Simulation summary

Compound, Symmetry, Functional, Remark, Result
2D heterostructure WSi2N4/gallium(II) sulfide, -, r2SCAN+rVV10 with HSE06 band edges, this method failed a lab check: barrier for holes, valence band step from WSi2N4 to GaS -1.12 eV
P31c Si3N4(10-10) on P63mc AlN(11-20), -, r2SCAN+rVV10, -, W_sep 2.46 J/m2; closest atomic contact across the interface 1.55 Å; interface dipole 2.09 eV
film of IGZO(11-20) on LaAsTe(001), -, r2SCAN+rVV10, -, W_sep 1.40 J/m2; closest atomic contact across the interface 2.30 Å; interface dipole -0.0144 eV
"Pnma Ru2Si(001) on Im-3m W(100), fit 3", -, r2SCAN+rVV10, -, W_sep 5.44 J/m2; closest atomic contact across the interface 2.37 Å; interfacial contact potential 0.388 eV
film of bcc tungsten(100) on tetragonal molybdenum dioxide (001), -, r2SCAN+rVV10, -, W_sep 4.59 J/m2; closest atomic contact across the interface 1.87 Å; interfacial contact potential -0.0286 eV
SrCaGe(001)/zirconium disulfide (0001), -, r2SCAN+rVV10 with HSE06 band edges, -, valence band step from ZrS2 to SrCaGe 1.21 eV; conduction band step from ZrS2 to SrCaGe 0.392 eV
niobium pentoxide (001)/AgCu2PS4(010), -, r2SCAN+rVV10 with HSE06 band edges, -, valence band step from AgCu2PS4 to Nb2O5 -2.85 eV; conduction band step from AgCu2PS4 to Nb2O5 -1.23 eV
zinc selenide (110)/ruthenium monosilicide (110), -, r2SCAN+rVV10 with HSE06 band edges, -, valence band step from RuSi to ZnSe -1.00 eV; conduction band step from RuSi to ZnSe 0.644 eV
"film of lithium(110) on iron(110), lattice match 2", -, r2SCAN+rVV10, -, W_sep 2.23 J/m2; closest atomic contact across the interface 2.53 Å; interfacial contact potential -1.79 eV
"zinc telluride/Hg0.0625Zn0.875Mg0.0625Te heterostructure, (001) orientation, at the in-plane lattice constant of ZnTe", -, HSE06 + spin-orbit coupling, -, conduction band step from ZnTe to Hg0.0625Zn0.875Mg0.0625Te -0.159 eV; valence band step from Hg0.0625Zn0.875Mg0.0625Te to ZnTe -0.0267 eV; calculated band gap of ZnTe 1.99 eV; calculated band gap of Hg0.0625Zn0.875Mg0.0625Te 1.80 eV
film of TbNiSb(110) on tin dioxide (110), -, r2SCAN+rVV10, -, W_sep 1.82 J/m2; closest atomic contact across the interface 2.13 Å; interface dipole -1.99 eV
Al2CaO4, P2_1/m, r2SCAN meta-GGA, -, smallest commensurate supercell area on Si(111) with at most 2% strain 141 Å²; misfit strain for the best simple lattice match to Si(111) 5.4 %
film of zirconium monosulfide (001) on RbSmSe2(11-20), -, r2SCAN+rVV10, -, closest atomic contact across the interface 2.88 Å; interface dipole 0.327 eV
film of vanadium diboride (10-12) on TiRe(100), -, r2SCAN+rVV10, -, W_sep 6.54 J/m2; closest atomic contact across the interface 2.19 Å; interfacial contact potential -0.659 eV
"P-4m2 AlInAs2(100) [zincblende (110)] on Ibam Ba2ZnAs2(110), fit 2", -, r2SCAN+rVV10, -, W_sep 0.750 J/m2; closest atomic contact across the interface 2.49 Å; interface dipole 2.13 eV
"Al0.875In0.125N/Ga0.6875Al0.3125N heterostructure, (0001) orientation, at the in-plane lattice constant of In0.125Ga0.875N", -, HSE06 + spin-orbit coupling, this method failed a lab check: barrier for holes, valence band step from Ga0.6875Al0.3125N to Al0.875In0.125N -0.229 eV